DFT results

crystal & symmetry & system & functional & electronic density of states near the Fermi level (within about 0.4 eV) [states/eV per atom] \\
\hline
TaSi2 & P3112, no. 151 & Sn_Ta, 1 in 9 & mBEEF & 0.304 \\
Y8IrZn2 & P-1 & neutral Ir interstitial, 33-atom cell & HSE06 hybrid DFT & 0.632 \\